DFT results

Task: estimate the r2SCANh result for Ga7Al8SbAs16 (R3m, No. 160).
Answer: density 4.51 g/cm³ and energy above competing phases 65 meV/atom

Q: What does r2SCAN+U give for Hf3WMo(PO4)6 (R3, No. 146)?
A: The density is 4.73 g/cm³ and the energy above competing phases is 34 meV/atom.